{"compound": "BaCd3Se4", "space_group": "P63/mmc", "method": "rVV10", "remark": "doubtful: it includes the strain energy of another functional's geometry", "formation energy [eV per atom]": -0.82}
{"compound": "Nb4Rh4BiSb3", "space_group": "P-43m", "method": "PBEsol", "formation energy [eV per atom]": -0.27}